r2SCAN predicts that heavily tin-doped GaN (P63mc, 6.25% of the gallium replaced, 2.7×10²¹ dopant atoms/cm³) (periodically repeated neutral dopants, lattice constants fixed at the undoped r2SCAN values) (remark: not checked against measurements) has an average relative lattice constant change expected on relaxing the supercell of 1.001 %, a stress-free strain along c of 1.240 %, a relative change in lattice parameter perpendicular to c at zero stress of 0.881 %, a dopant-induced linear strain normalized to dopant density of 3.64 Å³ and a calculated strain-only band gap change ΔE<sub>g</sub> on doping of -0.213 eV.
r2SCAN gives heavily doped SiGe (F-43m) with 3.12% substitution of Si by Sb ([Sb] = 7.3×10²⁰ cm⁻³) (ordered alloy supercell, periodic charge-neutral doping, pristine r2SCAN lattice constants) (remark: not checked against measurements) an average relative lattice constant change expected on relaxing the supercell of 0.271 %, a dopant-induced linear strain normalized to dopant density of 3.71 Å³ and a calculated strain-only band gap change ΔE<sub>g</sub> on doping of 0.013 eV.